Simulation summary

DFT-r2SCAN predicts that MnSi2 in I4/mcm has a near-Fermi-level density of states (DOS, window half-width ≈ 0.2 eV) of 0.497 states/eV per atom. DFT-PBEsol gives CSi7 in Cm a near-Fermi-level density of states (DOS, window half-width ≈ 0.2 eV) of 0.070 states/eV per atom. DFT-PBEsol predicts that L12 NbRu3 (-1.6% isotropic strain within the (001) plane) has a near-Fermi-level density of states (DOS, window half-width ≈ 0.2 eV) of 1.083 states/eV per atom, a Fermi velocity averaged over the Fermi surface of 4.925 10⁵ m/s, a strain energy per atom of 9.403 meV/atom and a ⟨σ∥⟩ (tension positive) of -6.827 GPa. DFT-PBE gives Mn2FeNi3 in Pmmm, #47 a near-Fermi-level density of states (DOS, window half-width ≈ 0.2 eV) of 1.194 states/eV per atom, a spin polarisation in the vicinity of the Fermi level of 37.63 % and a largest local spin magnetic moment μ_spin of 2.363 Bohr magnetons. DFT (LDA) predicts that Zr3Ga2 in P4/mbm, #127 has a near-Fermi-level density of states (DOS, window half-width ≈ 0.2 eV) of 1.118 states/eV per atom. DFT-r2SCAN gives NiCu4 in C2/m, #12 (+0.5% isotropic strain within the (100) plane) a near-Fermi-level density of states (DOS, window half-width ≈ 0.2 eV) of 0.413 states/eV per atom. PBE+D3(BJ) predicts that Al4C2Sn in R3m has a near-Fermi-level density of states (DOS, window half-width ≈ 0.2 eV) of 0.221 states/eV per atom. WC predicts that B2 MgAg has a near-Fermi-level density of states (DOS, window half-width ≈ 0.2 eV) of 0.285 states/eV per atom, a Fermi velocity averaged over the Fermi surface of 12.86 10⁵ m/s, a direction-averaged Drude plasma frequency of 8.504 eV and a ρ × λ (directional average) of 9.133 10⁻¹⁶ Ω m². revTPSS predicts that hafnium carbide in P6_3/mmc, #194 has a near-Fermi-level density of states (DOS, window half-width ≈ 0.2 eV) of 0.084 states/eV per atom. optB88-vdW predicts that Co2PdPt in P2_1/m, #11 has a near-Fermi-level density of states (DOS, window half-width ≈ 0.2 eV) of 1.098 states/eV per atom, a spin polarisation in the vicinity of the Fermi level of -67.77 % and a largest local spin magnetic moment μ_spin of 1.806 Bohr magnetons. DFT-r2SCAN gives CsLaNi4As4 in C2/m, #12 a near-Fermi-level density of states (DOS, window half-width ≈ 0.2 eV) of 0.656 states/eV per atom. DFT-PBEsol gives WMo2 in Fmmm, #69 a near-Fermi-level density of states (DOS, window half-width ≈ 0.2 eV) of 0.573 states/eV per atom and a Fermi velocity averaged over the Fermi surface of 7.324 10⁵ m/s.